{"compound": "lanthanum copper selenide LaCu₃Se₃", "space_group": "P3̄1m", "method": "an optimally tuned hybrid (PBE-based, with a spin-orbit correction)", "calculated band gap indirectness (E_dir − E_g) from the optimally tuned hybrid [eV]": 0.22}
{"compound": "hafnium niobium boride Hf₃Nb₂B₆", "space_group": "Cmmm", "method": "r2SCAN", "mass per unit volume [g/cc]": 10.31, "decomposition energy (negative if stable) [meV/atom]": 9, "cohesive energy [eV atom⁻¹]": 7.17, "DOS at the Fermi level [per eV per atom]": 0.25}